Computed values

## trigonal Sr<sub>2</sub>In<sub>6</sub>Pb (P-3m1)
PBEsol results
density of states within about 0.2 eV of the Fermi level: 0.453 states/eV per atom
shear modulus (Hill average): 14.91 GPa
Young's modulus (Hill average): 39.84 GPa
elastic constant C11: 60.10 GPa
elastic constant C12: 30.96 GPa
elastic constant C13: 30.59 GPa

## monoclinic CrTiN<sub>2</sub> (Pm), on the lattice of CrWN2
PBEsol+DMFT results
largest lasting moment of a d shell in the paramagnet: 2.145 μB
largest instantaneous moment of a d shell: 2.606 μB